Computed values

r2SCAN on HSE06 geometries gives a C–B defect pair (Cᵢ–B_Si) in diamond cubic silicon (Fd3̄m) (charge 0, spin 1/2, about C2v symmetry, nucleus: C with 1 B at 1.47 Å and 2 Si at 1.87 Å, part of the defect and with the most spin) a spin density integrated over the atom's Voronoi cell of 0.548 electrons.
r2SCAN meta-GGA predicts that an O self-interstitial in IGZO (P2/m) (ordered cation arrangement, most stable geometry at each charge q) (remark: the supercell may bias an open shell's anisotropy; not checked against measurements) has a change in formation energy per unit tensile biaxial strain in the (001) plane for charge state +1 with the Fermi level at the valence band maximum of 67 meV/% and a slope of defect formation energy vs. tensile strain, uniaxial stress along [100], charge +1, Fermi level at the valence band edge of -5 meV/%.
HSE06 ΔSCF on r2SCAN+rVV10 geometries gives a surface O atom (bonded to Si, and to B of the adsorbate; 0.3 Å below the adsorbate-free surface's top heavy atom) beside the adsorbed product of the step O-H* + B2H6 → O-B2H5* + H2 on α-cristobalite SiO₂(101) surface with 4.9 single silanol groups per nm² (adsorbed at a surface density of 0.61 × 10¹⁴ per cm²) (remark: its lab check passed, but had no case like this; the product may have lower forms) an O 1s binding energy (referenced to the vacuum level of the adsorbate-free surface, calibrated to one measured line) of 538.10 eV and an O 1s CLS relative to the substrate component of 0.15 eV.
r2SCAN on r2SCAN+rVV10 geometries predicts that a C atom (bonded to 3 H and Si; one of 3 alike) of intact adsorbed SiMe3Cl on bare monoclinic HfO2(-111) (coverage 0.76 per nm²) (remark: at best metastable, as a reacted form is lower) has a Q_Bader of C (ground state) of -0.76 e, a C Bader charge (core-hole state, incl. hole charge) of -1.40 e, a change in adsorbate Bader electron population from the ground state to the core-hole state (overestimates electron transfer) of 0.08 and a spread of the C 1s initial-state shifts across like atoms (highest minus lowest) of 0.34 eV.
harmonic transition-state theory on optB88-vdW//rev-vdW-DF2 predicts that the reaction Ru(CH3C(CH)CHC(CH2)CH3)(EtCp)* → Ru(EtCp)* + CH3C(CH)CHC(CH2)CH3* on Ru(0001) (remark: the same calculation in rev-vdW-DF2 missed its lab check on barriers; the barrier may be far too high, as the path may not begin at the reactant's lowest pose) has a log10 of the forward rate coefficient in s⁻¹ at 200 °C of 8.7, a log10 of the forward rate coefficient in s⁻¹ at 300 °C of 9.4, a log10 of the forward rate coefficient in s⁻¹ at 400 °C of 9.9 and a log10 of the reverse rate constant in s⁻¹ at 300 °C, per site at unit coverages of 6.5.